Computed values

## SnP3 (R-3m), electrons
HSE06+SOC results
Seebeck coefficient at 900 K (doping 1e+18 per cm³): 7 μV/K
Seebeck coefficient at 900 K (doping 1e+19 per cm³): 7 μV/K
Seebeck coefficient at 900 K (doping 1e+20 per cm³): 7 μV/K
Seebeck coefficient at 900 K (doping 1e+21 per cm³): 9 μV/K

## ordered CuGa$_{0.5}$Al$_{0.5}$S$_2$ (I$\bar{4}$, #82), CB electrons
r2SCAN+SOC results
Seebeck coefficient at 900 K (doping 1e+18 per cm³): -466 μV/K
Seebeck coefficient at 900 K (doping 1e+19 per cm³): -275 μV/K
Seebeck coefficient at 900 K (doping 1e+20 per cm³): -134 μV/K